r²SCAN gives Al$_{2}$AuRhLa (space group #129) a gold electric field gradient (V$_{zz}$) of 4.30 ×10²¹ V/m², an EFG asymmetry (Au) of 0.00, a magnitude of C$_{Q}$(Au) of 56.8 MHz and a highest NQR transition frequency for Au of 28.4 MHz.